DFT results

amorphous 68.4SiO2-31.6B2O3 (mol%) | r²SCAN with HSE06's shift (remark: a learned potential made the glass) | calculated E_Tauc 8.29 eV | refractive index at 633 nm 1.464
amorphous Si27Ag15S58 | r²SCAN (remark: a learned potential made the glass) | static dielectric constant 8.45
amorphous Si61B39 oxynitride with 30% N | r²SCAN with HSE06's shift (remark: a learned potential made the glass) | calculated E_Tauc 5.41 eV | refractive index at 633 nm 1.603
amorphous 65La2O3·35Al2O3 | a learned potential | mass per unit volume 5.262 g/cm3 | number density n 64.02 atoms/nm³ | cation coordination number (average) 5.801
amorphous 31.6B2O3-49.6SiO2-18.8Li2O (mol%) | r²SCAN+rVV10 (remark: a learned potential made the glass) | density (d) 2.206 g/cm3 | Young's modulus 53.7 GPa | avg. CN of cations 3.65 | bond length averaged over all bonds 1.641 Å | formation energy per atom -2.69 eV atom⁻¹
amorphous 47.6Nb2O5-42.9Ta2O5-9.5HfO2 (mol%) | r²SCAN with HSE06's shift (remark: a learned potential made the glass) | calculated E_Tauc 4.32 eV | refractive index at 633 nm 2.089
amorphous Zn52Ge30Ga12Al6 oxide | r²SCAN (remark: a learned potential made the glass) | static dielectric constant 11.8
amorphous Si75Zr25 oxynitride with 40% N | r²SCAN with HSE06's shift (remark: a learned potential made the glass) | calculated E_Tauc 4.05 eV | refractive index at 633 nm 1.910
amorphous Si56K30P14 oxide | r²SCAN with HSE06's shift (remark: a learned potential made the glass) | calculated E_Tauc 6.58 eV | refractive index at 633 nm 1.473
amorphous Si0.87B0.13O0.648N0.858 | r²SCAN (remark: a learned potential made the glass) | static dielectric constant 6.35
amorphous Ge35Te50S15 | r²SCAN with HSE06's shift (remark: a learned potential made the glass; this method failed a lab check: Tauc gap, between like materials) | calculated E_Tauc 0.719 eV
amorphous Ge25In11Si5Se59 | r²SCAN+rVV10 (remark: a learned potential made the glass) | density (d) 4.693 g/cm3 | Young's modulus 25.6 GPa | average CN 3.03 | bond length averaged over all bonds 2.517 Å | formation energy per atom -0.314 eV atom⁻¹
amorphous Si0.64B0.36O1.463N0.238 | r²SCAN (remark: a learned potential made the glass) | static dielectric constant 3.95
amorphous 94.2HfO2-5.8La2O3 (mol%) | r²SCAN+rVV10 (remark: a learned potential made the glass) | density (d) 9.103 g/cm3 | Young's modulus 145 GPa | avg. CN of cations 6.57 | bond length averaged over all bonds 2.158 Å | formation energy per atom -3.74 eV atom⁻¹
amorphous 59.8HfO2-37.1ZrO2-3.1Ta2O5 (mol%) | r²SCAN with HSE06's shift (remark: a learned potential made the glass) | calculated E_Tauc 5.09 eV | refractive index at 633 nm 2.129
amorphous Si0.51Al0.25Y0.24O1.552N0.135 | r²SCAN (remark: a learned potential made the glass) | static dielectric constant 8.66
amorphous Si0.86Mg0.14O1.353N0.338 | r²SCAN with HSE06's shift (remark: a learned potential made the glass) | calculated E_Tauc 5.93 eV | refractive index at 633 nm 1.612
amorphous Si20C30O10H40 (mass density 2.384 g cm⁻³) | r²SCAN with HSE06's shift (remark: a learned potential made the glass; this method failed a lab check: refractive index) | refractive index at 633 nm 2.078
amorphous Ga13Se55Te32 | r²SCAN+rVV10 (remark: a learned potential made the glass) | density (d) 4.971 g/cm3 | Young's modulus 18.2 GPa | average CN 2.45 | bond length averaged over all bonds 2.528 Å | formation energy per atom -0.128 eV atom⁻¹
amorphous 47.1Bi2O3-52.9PbO (mol%) | r²SCAN (remark: a learned potential made the glass) | static dielectric constant 21.9
amorphous Ge34Ga24Se22Te20 | r²SCAN (remark: a learned potential made the glass) | static dielectric constant 17.9
amorphous As24Ge11.5Se36.8S27.7 | r²SCAN+D3 (remark: a learned potential made the glass) | calculated Eg excluding tail states 1.98 eV
amorphous 50Ta2O5-26Bi2O3-24Nb2O5 (mol%) | r²SCAN with HSE06's shift (remark: a learned potential made the glass) | calculated E_Tauc 4.19 eV | refractive index at 633 nm 2.168
amorphous 33.3Ta2O5-33.3PbO-33.3TiO2 (mol%) | r²SCAN with HSE06's shift (remark: a learned potential made the glass) | calculated E_Tauc 3.99 eV | refractive index at 633 nm 2.195